{"formula": "C38H22", "sg": "P21/c", "xc": "r2SCANh", "theoretical band gap [eV]": 1.92}
{"formula": "ramsdellite TiO2", "sg": "Pnma", "case": "+1.5% uniaxial strain along [010]", "experimental value": "unstrained TiO2 (anatase, I41/amd): hole mass = 0.8 m_e", "xc": "PBEsol", "hole mass (harmonic mean over directions) [m_e]": 1.669, "energy relative to the unstrained cell [meV/atom]": 2.620, "uniaxial stress, positive in tension [GPa]": 4.917}
{"formula": "antiperovskite La3InO", "sg": "Pm-3m", "xc": "BEEF-vdW", "remark": "without LO-TO splitting", "highest zone-center phonon [cm-1]": 315}
{"formula": "Na3InCl6", "sg": "R-3", "xc": "DD-RSH-CAM", "theoretical band gap [eV]": 7.23}
{"formula": "tetragonal Cs2BaF4", "sg": "No. 139", "xc": "HSE06", "theoretical smallest direct gap [eV]": 7.039}
{"formula": "trigonal RhCu2Al3", "sg": "No. 164", "xc": "PBEsol", "theoretical band gap [eV]": 0.00}
{"formula": "tetragonal copper aluminum ditelluride (CuAlTe2)", "sg": "No. 122", "case": "(001) biaxial strain, ε∥ = +3%, ε⊥ = 0", "experimental value": "unstrained CuAlTe2 (chalcopyrite, I-42d): band gap = 2.06 eV (300 K)", "xc": "B3LYP", "theoretical smallest direct gap [eV]": 2.204}
{"formula": "tetragonal RbKBa2P2", "sg": "No. 115", "xc": "HSE06", "lattice constant a [Å]": 5.450, "lattice constant c [Å]": 7.705, "density [g/cm³]": 3.346, "mean distance to the nearest neighbour [Å]": 3.330}
{"formula": "tetragonal Co3Pt5", "sg": "No. 123", "xc": "r²SCAN", "volume [Å³/atom]": 13.9}
{"formula": "triclinic Pd2TeSeS2", "sg": "No. 1", "case": "(001) plane strained biaxially by +1%", "xc": "PBEsol", "energy relative to the unstrained cell [meV/atom]": 1.904, "mean in-plane stress, positive in tension [GPa]": 1.349}
{"formula": "rhombohedral Ag3TaS3Te", "sg": "No. 160", "xc": "MACE-MPA-0 (machine-learned potential)", "bulk modulus [GPa]": 19}
{"formula": "Ti2VAu", "sg": "P4/mmm", "xc": "PET-OMat-S (machine-learned potential)", "bulk modulus [GPa]": 134}